When a sheet of ZrNbTe4 (space group C2/m) (2 layers) is calculated with r2SCAN+D3(BJ), the vacuum work function is 4.77 eV.